When Br6K2Po [P2_1/c] is calculated with r2SCAN+rVV10, the volume is 33.9 Å³ per atom.

When Ag2SrZn4 [I4/mmm] is calculated with r²SCAN, the shear modulus is 28.7 GPa, the elastic modulus is 75.8 GPa, the Poisson's ratio ν is 0.32, the volumetric mass density is 7.34 g cm⁻³, the B is 70.9 GPa and the universal elastic anisotropy (AU) is 1.1.